crystal; space group; functional; formation energy [eV/atom]
Mn3AgAu; P4/nmm; r2SCAN; -0.20